First-principles data

| Crystal | Case | Functional | Remark | Result |
|---|---|---|---|---|
| amorphous In-Ga oxide (In:Ga = 2:1) | In atom (bonded to 6 O; 2.63 Å from the defect) at interstitial H (charge +1; as a hydroxyl; nearest metals In at 2.5 Å, Ga at 2.6 Å, In at 2.6 Å, Ga at 2.8 Å and In at 2.8 Å) | DFT-r2SCAN | such values missed their lab check, which had only other elements; a learned potential made the glass; the sign means little, as η is near 1 | quadrupole coupling C_Q of ¹¹⁵In 68 MHz; field-gradient asymmetry η 0.92 |
| amorphous In-Zn oxide (In:Zn = 2:1) | In atom (bonded to 5 O at 2.06 to 2.21 Å), defect-free, quenched sample 3 | DFT-r2SCAN | such values missed their lab check, which had only other elements; a learned potential made the glass; the sign means little, as η is near 1 | quadrupole coupling C_Q of ¹¹⁵In -104 MHz; field-gradient asymmetry η 1 |
| amorphous In₂O₃ | In atom (bonded to 6 O; to 5 O without the defect; 2.68 Å from the defect) at interstitial H (charge -1; as a hydroxyl; nearest metals In at 2.6 Å, In at 2.7 Å, In at 2.7 Å, In at 2.9 Å and In at 2.9 Å) | HSE06 on r2SCAN geometries | such values missed their lab check, which had only other elements; a learned potential made the glass; metals trap two of the electrons, and in HSE06 such forms are almost never as stable as charge +1; includes a lasting rearrangement of the glass | quadrupole coupling C_Q of ¹¹⁵In -215 MHz |
| amorphous InGaZnO4 of low density (4.75 g/cm³) | In atom (with a share of the trapped electrons; neighbours O at 2.11, 2.15, 2.15 and 2.17 Å; nearest metal Ga at 3.03 Å; 2.01 Å from the defect) at an O vacancy (charge 0; the missing O was bonded to 2 In and 1 Ga; nearest metals Ga at 1.4 Å, In at 2.0 Å, In at 2.0 Å, Ga at 3.1 Å and Zn at 3.1 Å) | HSE06 on r2SCAN geometries | such values missed their lab check, which had only other elements; a learned potential made the glass | quadrupole coupling C_Q of ¹¹⁵In 275 MHz; field-gradient asymmetry η 0.31 |